Calculated properties

Compound  Space group  Method  Remark  Average of the 4 shortest interatomic distances from the Cl site [Å]
MnGaSe2Cl  P2/m  DFT-PBEsol  not the ground state  2.646